Simulation summary

- Ta5Co (space group C2/m), (100) surface, 19.2 Å film: DFT (r2SCAN) (remark: doubtful: it includes the strain energy of another functional's geometry) γ_surf 3.07 J/m^2
- SnRu(110) slab (space group Pm-3m), 4.5 Å thick layer: vdW-DF3-opt1 (remark: doubtful: it includes the strain energy of another functional's geometry) γ_surf 1.45 J/m^2